Formula; Functional; Remark; Surface migration energy by the hopping mechanism, easiest direction [eV]
lone Cu adatom on an Ir-doped Cu(100) surface (1/4 of top-layer sites substituted); RPBE; "not checked against measurements; the adatom is partly embedded, or the surface buckles under it; the added element's arrangement is assumed"; 0.357